* monoclinic hafnium(IV) oxide, Bi_Hf defect, charge 0, spin 1/2, about C1 symmetry: DD-PBE0 on HSE06 geometries (remark: this charge is never the stable one) spin population summed over all Bi atoms 0.24 electrons, spin population summed over all Hf atoms 0.02 electrons, spin population summed over all O atoms 0.74 electrons
* bixbyite diindium trioxide (Ia3̄), Bi_In defect, charge +1, spin 1/2, on the In site with 6 O at a mean 2.19 Å, about C2 symmetry: DD-PBE0 on HSE06 geometries spin population summed over all Bi atoms 0.19 electrons, spin population summed over all In atoms 0.01 electrons, spin population summed over all O atoms 0.80 electrons